DFT results

Mg2Rh2O5 (P1) (no spin) was studied in r²SCAN+U, where its theoretical lowest direct bandgap equals 1.15 eV.